formula	space group	theory	bulk modulus [GPa]
orthorhombic ScZrZn2	Amm2, no. 38	DFT-PBEsol	95
InNi2Ga	P4/mmm	DFT-PBEsol	151
orthorhombic NbIrRhPt	Pmmm, no. 47	MACE-MPA-0 (machine-learned potential)	309
Sr3STe2	I4/mmm	PET-MAD-S 1.6 (machine-learned potential)	39
Ta4As3P5	P1	PET-OMAD-S (machine-learned potential)	151
monoclinic Cs2Zn2SnTe4	C2/m, no. 12	DFT-HSE06	21
monoclinic Al6AsPS4	C2/m, no. 12	PET-MAD-S 1.6 (machine-learned potential)	87
trigonal SrCr2Sb2	P-3m1, no. 164	DFT-HSE06	46
RbKAuSb	P21/m	PET-OMAD-S (machine-learned potential)	17
NbPt2S2Se4	P3m1	rVV10	45
orthorhombic Mg4STe3	Amm2, no. 38	PET-OMat-S (machine-learned potential)	37
orthorhombic Sc2Ru3Al	Cmmm, no. 65	DFT-HSE06	171